We ran a thermal average over PBEsol's bands (fitted to HSE06's, with spin-orbit coupling) on GeSiC2 in No. 156 (carriers: holes) and found that its HSE06 hole conductivity mass m*_cond is 0.927 mₑ. We ran phonons alone in r2SCAN, at 300 K on Zr4C3 in No. 12 (spin-orbit: if heavy) and found that its ρ_ph(300 K) from r2SCAN with any SOC correction is 23.22 μΩ·cm and its electron λ_mfp (300 K, r2SCAN, any SOC correction applied) is 8.4 nm. When Hf2CoCuSn2 in No. 112 is calculated with DFT-r2SCAN, the shear modulus is 81 GPa and the Young modulus is 201 GPa. We ran DFT-r2SCAN on Si11As4 in No. 216 and found that its decomposition energy (negative if stable) is 40 meV atom⁻¹. We ran DFT-r2SCAN on LaGa6 in P4/mmm and found that its enthalpy of formation is -0.4 eV atom⁻¹. We ran DFT-HSE06 on Ga2GeO5 in No. 57 and found that its calculated E_gap is 4.5 eV. When Pd2S3 in Pmmn is calculated with r2SCAN+rVV10, the net magnetic moment μ is 0.0 μB/atom. When Hg2CdSeS2 in No. 36 is calculated with r2SCAN+rVV10 with independent particles and HSE06's gap, the spread in the absorption edge across light polarizations is 0.07 eV, the high-frequency dielectric constant ε_∞ in the independent-particle approximation is 7.70, the theoretical maximum solar cell efficiency for a film 500 nm thick is 26.0 % and the optical absorption coefficient α at 589 nm is 9.03 per μm. We ran DFT-r2SCAN on Y2Ag6O2Br7Cl in No. 99 and found that its mass density is 5.88 g/cc, its decomposition energy (negative if stable) is 32 meV atom⁻¹ and its cohesive energy is 3.70 eV atom⁻¹. When BiZr3Te2 in No. 189 is calculated with r2SCAN+rVV10, the mass density is 8.26 g/cc, the decomposition energy (negative if stable) is 52 meV atom⁻¹, the cohesive energy is 5.05 eV atom⁻¹ and the D(E_F) is 0.66 per eV per atom. When TiTc2Al in No. 225 is calculated with DFT-r2SCAN, the shear modulus is 64 GPa and the Young modulus is 174 GPa. We ran r2SCAN+rVV10 on Be3InPS3 in No. 160 and found that its calculated E_gap is 2.4 eV.